Calculated properties

## HfZrO$_{4}$ (hafnium zirconium oxide) [#7], F-on-O substitution complexed with an Al-on-Hf substitution, polar orthorhombic phase, Hf and Zr in alternate (001) planes, charge -1, spin 1/2, on the O site with 2 Hf and 1 Zr at a mean 2.11 Å, about C1 symmetry, nucleus: Zr with 7 O at 2.04 to 2.30 Å, 3.55 Å from the atom with the most spin
r2SCAN on HSE06 geometries results
remark: hardly checked against measurements for such a metal; the orbital term is left out, and may be large; the isotropic part lacks core polarization; in a test radical the isotropic part was over 25% off the all-electron value
⁹¹Zr dipolar hyperfine term T (A∥ = a$_{iso}$ + 2T): 0.55 MHz

## monoclinic ZrO$_{2}$ [#14], Cl-on-O substitution complexed with an Al-on-Zr substitution, charge -1, spin 1/2, on the O site with 3 Zr at a mean 2.09 Å, about C1 symmetry, nucleus: Zr with 6 O at 2.11 to 2.29 Å and 1 Cl at 2.52 Å, with the most spin
r2SCAN on HSE06 geometries results
remark: hardly checked against measurements for such a metal; the orbital term is left out, and may be large; the isotropic part lacks core polarization; in a test radical the isotropic part was over 25% off the all-electron value
⁹¹Zr dipolar hyperfine term T (A∥ = a$_{iso}$ + 2T): -8.83 MHz